Calculated properties

crystal & system & functional & remark & elastic constant C44 [GPa] & elastic constant C55 [GPa] & elastic constant C66 [GPa] \\
\hline
polar orthorhombic ZrO$_2$ (space group 29) with cation-site La at 6.25% and compensating O vacancies on 1.56% of the O sublattice & ε$_{biax}$ = +2%, (111) film, one Zr$_{30}$La$_2$O$_{63}$ SQS, monodomain, axes: 1 long, 3 along P (P = 0 in fluorite) & DFT-r2SCAN & not checked against measurements & 71 & 43 & 77 \\